Simulation summary

| formula | case | functional | remark | result |
|---|---|---|---|---|
| a-InGaZnO₄ at a low density of 5.24 g/cm³ | Zn atom (bonded to 4 O; 2.65 Å from the defect) at interstitial H (charge -1; as a hydroxyl; nearest metals Ga at 2.4 Å, Zn at 2.5 Å, Ga at 2.6 Å, Zn at 2.6 Å and Zn at 3.0 Å) | DFT (r2SCAN) | such values missed their lab check; a learned potential made the glass; metals trap two of the electrons, and in HSE06 such forms are almost never as stable as charge +1; includes a lasting rearrangement of the glass | ⁶⁷Zn NQCC (C_Q) -23.8 MHz; quadrupole asymmetry parameter η 0.53 |
| amorphous In-Ga-Zn-O (In:Ga:Zn = 1:1:4) | Zn atom (bonded to 5 O; 3.81 Å from the defect) at interstitial H (charge +1; as a hydroxyl; nearest metals Zn at 2.5 Å, Zn at 2.5 Å, Zn at 2.6 Å, Zn at 2.7 Å and Ga at 3.2 Å) | HSE06 on r2SCAN geometries | such values missed their lab check; a learned potential made the glass | ⁶⁷Zn NQCC (C_Q) 18.2 MHz |
| amorphous In-Zn-O with In:Zn = 1:5 | Zn atom (bonded to 4 O; to 5 O without the defect; 3.71 Å from the defect) at an O vacancy holding one H (charge +1; as H on metal; the missing O was bonded to 4 Zn; nearest metals Zn at 1.8 Å, Zn at 1.8 Å, Zn at 2.4 Å, Zn at 2.9 Å and Zn at 3.1 Å) | LAK on r2SCAN geometries | such values missed their lab check; a learned potential made the glass | ⁶⁷Zn NQCC (C_Q) 25.7 MHz |
| amorphous In-Zn-O with In:Zn = 1:3 | Zn atom (bonded to 4 O at 1.87 to 2.07 Å), defect-free, melt-quenched sample 4 | HSE06 on r2SCAN geometries | such values missed their lab check; a learned potential made the glass | ⁶⁷Zn NQCC (C_Q) -23.0 MHz |